Simulation summary

Compound & Space group & Case & Theory & Remark & Result & measured \\
\hline
La2PtSi2 & C2/m & neutral H interstitial, 30-atom cell, from the pure elements & DFT-PBEsol & - & defect formation energy -0.67 eV & - \\
URuAl & P-62m & neutral Ru vacancy (next to 6 Al and 3 U), 27-atom cell & DFT (LDA) & - & near-Fermi-level density of states (DOS, window half-width ≈ 0.4 eV) 2.012 states/eV per atom; spin polarization P close to the Fermi level 38.97 %; net spin magnetisation per cell 11.02 μB; highest spin moment of any atom 1.169 μB & - \\
MgRh$_2$ & - & (10$\bar{1}$0)-oriented film, about 13 Å thick, with Cd for the outermost Mg & DFT-HSE06 & - & vacuum work function 4.27 eV & - \\
Y$_3$Pd$_{12}$Bi & P4/mmm & neutral palladium vacancy (site 5 of 5), 32-atom cell, from the pure elements & PET-OMat-S (machine-learned potential) & - & defect formation energy 1.12 eV & - \\
indium gallium zinc oxide & Cmcm & - & DFT-HSE06 & - & calculated largest E$_g$ near the Fermi energy 2.754 eV; calculated gap between the highest occupied and lowest unoccupied levels 2.754 eV & InGaZnO4 (phase not stated): band gap = 3.4 eV \\
ZrPdGe & Pnma & - & DFT-r2SCAN & - & calculated bandgap energy 0.00 eV & - \\
Cu2Sb3 & R-3c & (11-20) surface, 14.0 Å film & DFT-HSE06 & doubtful: it includes the strain energy of another functional's geometry & E$_{surf}$ 0.40 J/m² & - \\
MgSc$_2$Au$_4$In & - & (11$\bar{2}$0)-oriented film, about 12 Å thick ({110} on the underlying cubic axes), with Ga for the outermost In & optB88-vdW & - & vacuum work function 4.27 eV & - \\
Y$_2$Ni$_2$Cu$_3$ & C2/m & (100) slab, 4.4 Å film & BEEF-vdW & - & vacuum work function 3.19 eV & - \\
Li$_6$S$_2$Se & I4/mmm & (101) slab, 4.0 Å film & HSE06+BSE & - & electron–hole binding energy of the lowest direct excitonic state 1.703 eV; optical gap (lowest bright exciton) 2.324 eV & - \\
Pd$_3$Au$_2$In$_2$Sn & R3m & (11$\bar{2}$0) slab, 11.1 Å film & DFT-HSE06 & doubtful: the cells may differ in a second way, such as a distortion that only some of them made, so their differences needn't come from the stated change & near-Fermi-level density of states (DOS, window half-width ≈ 0.2 eV) 0.280 states/eV per atom & - \\
Sb$_2$STe$_2$ & Cm & phosphorus at the sulfur position (3-fold site), 1 in 6 & rev-vdW-DF2 & - & substitution energy E$_{sub}$ 1.19 eV & - \\
BeCd$_3$S$_4$ & P$\bar{4}$3m & antimony at the sulfur position, 1 in 16 & DFT-r2SCAN & - & substitution energy E$_{sub}$ 3.18 eV & - \\
Zr$_6$SiSb$_2$ & P$\bar{6}$2m & (10$\bar{1}$0) slab, 13.0 Å film & vdW-DF2 & - & near-Fermi-level density of states (DOS, window half-width ≈ 0.2 eV) 0.822 states/eV per atom & - \\
Sr$_2$CrN$_3$ & P$\bar{1}$ & lanthanum at the strontium position (site 1 of 2), 1 in 12 & DFT-PBEsol & - & substitution energy E$_{sub}$ -0.65 eV & - \\
IrNi5CuAu & Immm & - & DFT-PBEsol & doubtful & magnetization M 0.17 μ_B/atom & - \\
B$_5$P$_2$AsSb$_2$ & C2 & - & DFT-r2SCAN & - & unit-cell edge length a 10.86 Å; b lattice parameter 4.866 Å; cell length c 7.677 Å; ρ 5.023 g cm⁻³; mean NN distance 2.036 Å; interaxial angle β in the conventional cell 134.9 degrees & - \\
MgRh4In3 & I4/mmm & - & DFT-r2SCAN & - & unit-cell edge length a 4.491 Å; cell length c 12.70 Å & - \\
LiVTiSe$_4$ & Cm & (010) slab, 8.7 Å film & MACE-MPA-0 (machine-learned potential) & - & E$_{surf}$ 0.39 J/m² & - \\
HfNiRu$_5$Zn & Amm2 & - & DFT-r2SCAN & - & near-Fermi-level density of states (DOS, window half-width ≈ 0.4 eV) 1.030 states/eV per atom; shear modulus (VRH average) 69.84 GPa; Hill Young's modulus E$_H$ 190.6 GPa; excess enthalpy over a mechanical mixture of P$\bar{6}$m2 HfNi$_6$Zn and P$\bar{6}$m2 HfRu$_6$Zn 12.30 meV/atom; isotropic Poisson ratio (VRH) 0.364; aggregate compressional wave velocity V$_P$ 5.234 km s⁻¹ & - \\
Pb2O3 & Pnma & (001) surface, 8.8 Å film & r2SCAN+rVV10 & - & calculated E$_g$^dir 1.083 eV & - \\
Cs$_3$H$_2$F & Immm & (001) slab, 13.0 Å film & DFT-HSE06 & - & calculated E$_g$^dir 3.473 eV & - \\
Ta$_2$CoSi$_2$ & C2/m & (100) slab, 12.6 Å film & DFT-HSE06 & - & near-Fermi-level density of states (DOS, window half-width ≈ 0.2 eV) 0.354 states/eV per atom & - \\
La$_2$Pd$_6$Al & R$\bar{3}$m & (10$\bar{1}$1) slab, 9.6 Å film & r2SCAN-L & - & vacuum work function 3.67 eV & - \\